Calculated properties

Zr2Te4SeS (space group Pm) was studied in LDA (remark: doubtful: it includes the strain energy of another functional's geometry), where its E_mix (ref. ZrTe₂S and ZrTe₂Se, both P21/m) equals 0.169 meV/atom.